First-principles data

According to DFT (r2SCAN), GaNaO6Si2 (space group C2/c) has a bulk over shear modulus of 1.74, a longitudinal sound speed of 7.67 km/s, a transverse sound speed of 4.38 km/s, a mean sound speed of 4.87 km/s, a Debye temperature of 663 K and a minimum lattice thermal conductivity of 1.9 W/(m K).
According to r²SCAN+rVV10, C22H28Ag2N4O10S2 (space group P-1) has a bulk over shear modulus of 3.02, a longitudinal sound speed of 4.08 km/s, a transverse sound speed of 1.95 km/s, a mean sound speed of 2.20 km/s, a Debye temperature of 307 K and a minimum lattice thermal conductivity of 0.98 W/(m K).
At the DFT (r2SCAN) level, O41Sr7Te12V4 (space group P-1) shows a bulk over shear modulus of 1.71, a longitudinal sound speed of 3.82 km/s, a transverse sound speed of 2.19 km/s, a mean sound speed of 2.43 km/s, a Debye temperature of 288 K and a minimum lattice thermal conductivity of 0.72 W/(m K).
According to DFT (r2SCAN), Bi2Mg4O9 (space group P-3c1) has a bulk over shear modulus of 1.83, a longitudinal sound speed of 6.18 km/s, a transverse sound speed of 3.48 km/s, a mean sound speed of 3.87 km/s, a Debye temperature of 510 K and a minimum lattice thermal conductivity of 1.4 W/(m K).
At the DFT (r2SCAN) level, Al5Pd6 (space group Immm) (remark: metallic, and in good metals electrons carry most of the heat) shows a bulk over shear modulus of 3.60, a longitudinal sound speed of 5.14 km/s, a transverse sound speed of 2.31 km/s, a mean sound speed of 2.61 km/s, a Debye temperature of 316 K and a minimum lattice thermal conductivity of 0.90 W/(m K).
At the r²SCAN+U level, CoO8P2Sr (space group P-1) shows a bulk over shear modulus of 1.71, a longitudinal sound speed of 4.43 km/s, a transverse sound speed of 2.54 km/s, a mean sound speed of 2.82 km/s, a Debye temperature of 355 K and a minimum lattice thermal conductivity of 0.95 W/(m K).
According to DFT (r2SCAN), CuSc5Zn4 (space group P4/mmm) (remark: metallic, and in good metals electrons carry most of the heat) has a bulk over shear modulus of 1.68, a longitudinal sound speed of 5.50 km/s, a transverse sound speed of 3.17 km/s, a mean sound speed of 3.52 km/s, a Debye temperature of 399 K and a minimum lattice thermal conductivity of 0.95 W/(m K).
At the r²SCAN+rVV10 level, La4Sb2AsSe (space group P2/m) (remark: metallic, and in good metals electrons carry most of the heat) shows a bulk over shear modulus of 1.73, a longitudinal sound speed of 4.29 km/s, a transverse sound speed of 2.45 km/s, a mean sound speed of 2.72 km/s, a Debye temperature of 256 K and a minimum lattice thermal conductivity of 0.51 W/(m K).
At the DFT (r2SCAN) level, AsCuPtS2 (space group Cmc21) shows a bulk over shear modulus of 2.27, a longitudinal sound speed of 5.01 km/s, a transverse sound speed of 2.64 km/s, a mean sound speed of 2.95 km/s, a Debye temperature of 338 K and a minimum lattice thermal conductivity of 0.85 W/(m K).
At the DFT (r2SCAN) level, Ge2OSr2Y2 (space group I4/mmm) (remark: metallic, and in good metals electrons carry most of the heat) shows a bulk over shear modulus of 1.36, a longitudinal sound speed of 4.98 km/s, a transverse sound speed of 3.04 km/s, a mean sound speed of 3.35 km/s, a Debye temperature of 339 K and a minimum lattice thermal conductivity of 0.71 W/(m K).
According to DFT (r2SCAN), MoRu2V8 (space group C2/m) (remark: metallic, and in good metals electrons carry most of the heat) has a bulk over shear modulus of 2.63, a longitudinal sound speed of 6.66 km/s, a transverse sound speed of 3.34 km/s, a mean sound speed of 3.75 km/s, a Debye temperature of 470 K and a minimum lattice thermal conductivity of 1.3 W/(m K).
At the DFT (r2SCAN) level, La2NiRu3 (space group R-3m) (remark: metallic, and in good metals electrons carry most of the heat) shows a bulk over shear modulus of 5.10, a longitudinal sound speed of 4.27 km/s, a transverse sound speed of 1.69 km/s, a mean sound speed of 1.91 km/s, a Debye temperature of 216 K and a minimum lattice thermal conductivity of 0.61 W/(m K).
According to DFT (r2SCAN), La6Ag2Au (space group P-3m1) (remark: metallic, and in good metals electrons carry most of the heat) has a bulk over shear modulus of 2.80, a longitudinal sound speed of 2.94 km/s, a transverse sound speed of 1.45 km/s, a mean sound speed of 1.63 km/s, a Debye temperature of 155 K and a minimum lattice thermal conductivity of 0.33 W/(m K).
At the DFT (r2SCAN) level, CoIrP (space group F-43m) (remark: metallic, and in good metals electrons carry most of the heat) shows a bulk over shear modulus of 2.63, a longitudinal sound speed of 5.77 km/s, a transverse sound speed of 2.90 km/s, a mean sound speed of 3.25 km/s, a Debye temperature of 414 K and a minimum lattice thermal conductivity of 1.2 W/(m K).
According to DFT (r2SCAN), CuPt6Ta (space group P4/mmm) (remark: metallic, and in good metals electrons carry most of the heat) has a bulk over shear modulus of 2.81, a longitudinal sound speed of 4.42 km/s, a transverse sound speed of 2.17 km/s, a mean sound speed of 2.44 km/s, a Debye temperature of 294 K and a minimum lattice thermal conductivity of 0.80 W/(m K).
At the DFT (r2SCAN) level, BaSrSn (space group Pnma) shows a bulk over shear modulus of 1.86, a longitudinal sound speed of 2.74 km/s, a transverse sound speed of 1.54 km/s, a mean sound speed of 1.71 km/s, a Debye temperature of 147 K and a minimum lattice thermal conductivity of 0.27 W/(m K).
At the r²SCAN+U level, CaMnO8P2Sr (space group P-1) shows a bulk over shear modulus of 2.17, a longitudinal sound speed of 5.92 km/s, a transverse sound speed of 3.16 km/s, a mean sound speed of 3.53 km/s, a Debye temperature of 448 K and a minimum lattice thermal conductivity of 1.2 W/(m K).
At the DFT (r2SCAN) level, Ag4Cu3F10 (space group I4/mmm) shows a bulk over shear modulus of 6.49, a longitudinal sound speed of 4.16 km/s, a transverse sound speed of 1.49 km/s, a mean sound speed of 1.69 km/s, a Debye temperature of 215 K and a minimum lattice thermal conductivity of 0.73 W/(m K).
At the r²SCAN+U level, Pr2NiO4 (space group Cmce) shows a bulk over shear modulus of 2.02, a longitudinal sound speed of 5.87 km/s, a transverse sound speed of 3.21 km/s, a mean sound speed of 3.58 km/s, a Debye temperature of 449 K and a minimum lattice thermal conductivity of 1.2 W/(m K).
According to DFT (r2SCAN), Al2Pd9Zr (space group P4/mmm) (remark: metallic, and in good metals electrons carry most of the heat) has a bulk over shear modulus of 2.82, a longitudinal sound speed of 5.13 km/s, a transverse sound speed of 2.52 km/s, a mean sound speed of 2.83 km/s, a Debye temperature of 342 K and a minimum lattice thermal conductivity of 0.93 W/(m K).
According to DFT (r2SCAN), C2GeSc4Zn (space group P-6m2) (remark: metallic, and in good metals electrons carry most of the heat) has a bulk over shear modulus of 1.59, a longitudinal sound speed of 6.40 km/s, a transverse sound speed of 3.74 km/s, a mean sound speed of 4.15 km/s, a Debye temperature of 482 K and a minimum lattice thermal conductivity of 1.2 W/(m K).
At the DFT (r2SCAN) level, Ba3Si4 (space group P42/mnm) shows a bulk over shear modulus of 1.82, a longitudinal sound speed of 3.95 km/s, a transverse sound speed of 2.23 km/s, a mean sound speed of 2.48 km/s, a Debye temperature of 234 K and a minimum lattice thermal conductivity of 0.47 W/(m K).
At the DFT (r2SCAN) level, RhRu3Y4 (space group P4/mmm) (remark: metallic, and in good metals electrons carry most of the heat) shows a bulk over shear modulus of 2.35, a longitudinal sound speed of 4.80 km/s, a transverse sound speed of 2.50 km/s, a mean sound speed of 2.80 km/s, a Debye temperature of 309 K and a minimum lattice thermal conductivity of 0.75 W/(m K).
According to r²SCAN+rVV10, C16H11NO2 (space group P-1) has a bulk over shear modulus of 2.39, a longitudinal sound speed of 4.41 km/s, a transverse sound speed of 2.28 km/s, a mean sound speed of 2.56 km/s, a Debye temperature of 362 K and a minimum lattice thermal conductivity of 1.1 W/(m K).